Task: estimate the rev-vdW-DF2 result for the band of the Si-O stretch of OH bonded to Hf and Si (one mode per cell) at the reacting site after the step O-HfCl3* + MeOH → O-HfCl2(OMe)* + HCl (earlier: HfCl4 binds at O-H and loses Cl as HCl) on α-cristobalite SiO2(101) slab bearing 4.9 single silanols (≡Si-OH) per square nanometer of surface (1.6 nm² cell) (remark: not checked against measurements; the product may have lower forms).
Answer: infrared intensity (per cell, field normal to the surface) 57 km/mol

Q: What does rev-vdW-DF2 give for the band of the C-C stretch of CH bonded to two C and Hf (mixed with the bend of CH bonded to two C and Hf; the higher in wavenumber of 2 such; 4 modes per cell) at the reacting site after the step O-H* + HfCp2Cl2 → O-Hf(C5H5)2Cl* + HCl on hydroxylated monoclinic HfO2(-111) slab carrying 2.3 bridging and 2.3 terminal OH groups per square nanometer (1.3 nm² cell) (remark: not checked against measurements; the product may have lower forms)?
A: The infrared intensity (per cell, field normal to the surface) is 0.4 km/mol.

Task: estimate the GGA-PBEsol result for the band of the scissor of AsH2 bonded to Si (one mode per cell) at the reacting site after the step AsH3(g) → AsH2* + H* (at neighbouring atoms of two dimers in one row (bare Si and bare Ge)) on clean Si(001)-2×1 (2.4 nm² cell) (remark: not checked against measurements; the product may have lower forms).
Answer: infrared intensity (per cell, field normal to the surface) 0.2 km/mol

Q: What does GGA-PBEsol give for the band of the antisymmetric N-H stretch of weakly hydrogen-bonded NH2 bonded to Hf and Si (the lower in wavenumber of 2 such; one mode per cell) at the reacting site after the step N-H* + N-HfCl3* → (N)2HfCl2* + HCl (earlier: HfCl4 binds at N-H and loses Cl as HCl) on β-Si3N4(0001) (NH2: 6.0 nm⁻², NH: 6.0 nm⁻²) (1.5 nm² cell) (remark: not checked against measurements; another conformer than in r2SCAN+rVV10; the product may have lower forms)?
A: The infrared intensity (per cell, field normal to the surface) is 11 km/mol.

Q: What does r²SCAN+rVV10 give for the band of the Al-O stretch of OH bonded to two Al (5 modes per cell) at the reacting site before the step O-H* + O-HfCl3* → (O)2HfCl2* + HCl (earlier: HfCl4 binds at O-H and loses Cl as HCl) on α-Al2O3(0001) (hydroxylated, bridging OH: 15.3 nm⁻²) (1.4 nm² cell) (remark: not checked against measurements; less sure, as it couples to atoms that were held)?
A: The infrared intensity (per cell, field normal to the surface) is 25 km/mol.

Task: estimate the GGA-PBEsol result for the band of the O-H stretch of OH bonded to Ga and W (one mode per cell) at the reacting site after the step O-WF5* + H2O → O-WF4(OH)* + HF (earlier: WF6 binds at O-H and loses F as HF) on OH-terminated amorphous InGaZnO4 (6.9 OH nm⁻²) (1.2 nm² cell) (remark: not checked against measurements; one small patch, and a learned potential made the glass; the product may have lower forms).
Answer: infrared intensity (per cell, field normal to the surface) 59 km/mol

Q: What does r²SCAN+rVV10 give for the band of the antisymmetric Mo-B stretch of B bonded to four Mo (mixed with the antisymmetric stretch of H bonded to B and Mo; one mode per cell) at the reacting site after the step BH3 → BH2* + H* on clean (110) surface of molybdenum (1.1 nm² cell) (remark: not checked against measurements; the product may have lower forms)?
A: The infrared intensity (per cell, field normal to the surface) is 0.0 km/mol.

Q: What does GGA-PBEsol give for the band of the antisymmetric deformation of CH3 bonded to Si (6 modes per cell) at the reacting site after the step S-H* + SiMe3(NMe2) → S-SiMe3* + HNMe2 on sphalerite-type ZnS(110) with a 2:1 mix of molecular and dissociated (SH + H) H2S, totaling one molecule per surface Zn (1.2 nm² cell) (remark: not checked against measurements; the product may have lower forms)?
A: The infrared intensity (per cell, field normal to the surface) is 7.9 km/mol.

Task: estimate the GGA-PBEsol result for the band of the rock of CH3 bonded to N (the highest in wavenumber of 3 such; 3 modes per cell) at the reacting site after the step O-H* + Hf(NMe2)4 → O-Hf(NMe2)3* + HNMe2 on MgO(111) with a bridging OH density of 13.1 nm⁻² (0.9 nm² cell) (remark: not checked against measurements; the product may have lower forms; rough, from few k-points).
Answer: infrared intensity (per cell, summed over both in-plane directions) 210 km/mol

Q: What does r²SCAN+rVV10 give for the band of the antisymmetric deformation of CH3 bonded to N (mixed with the umbrella of CH3 bonded to N; the lower in wavenumber of 2 such; 2 modes per cell) at the reacting site after the step SiMe3(NMe2) → SiMe3* + NMe2* on bare AlN(10-10) (0.9 nm² cell) (remark: not checked against measurements; the product may have lower forms)?
A: The infrared intensity (per cell, field normal to the surface) is 1.8 km/mol.

Q: What does r²SCAN+rVV10 give for the band of the Hf-N stretch of N bonded to two C and Hf (mixed with the rock of CH3 bonded to C; 2 modes per cell) at the reacting site after the step Si-H* + Hf(NEtMe)4 → Si-Hf(NEtMe)3* + HNEtMe on H-terminated Si0.5Ge0.5(100)-(2×1) (one H per dimer atom) (1.2 nm² cell) (remark: not checked against measurements; one random arrangement of the alloy; the product may have lower forms)?
A: The infrared intensity (per cell, field normal to the surface) is 1.1 km/mol.

Q: What does GGA-PBEsol give for the band of the C-H stretch of CH3 bonded to C (the lower in wavenumber of 2 such; one mode per cell) at the reacting site after the step ZnEt2 → ZnEt* + Et* on Ru(0001)-(2×2)-O (hcp hollow, 1/4 ML) (1.0 nm² cell) (remark: not checked against measurements; the product may have lower forms)?
A: The infrared intensity (per cell, field normal to the surface) is 5.8 km/mol.